crystal	system	theory	remark	result
near-interfacial V_O defect with one H atom added, a-HfO2 on a-SiO2, model #2	1.0 Å into the amorphous HfO2 from interface 1	HSE06	one site in one model; the passivant doesn't stay bonded at the defect; a nearby site is lower; a lower state of another sort isn't counted; its depth differs with its charge; this method missed its lab check	E(+3/+1) − EV, with EV of amorphous HfO2 2.83 eV
oxygen-vacancy–fluorine complex near the interface of an amorphous HfO2 film on amorphous Al2O3	1.9 Å into the amorphous HfO2 from interface 1	HISS	one site in one model; a nearby site is lower; a lower state of another sort isn't counted; the same calculation in HSE06 missed its lab check	E(+1/-1) − EV, with EV of amorphous HfO2 5.13 eV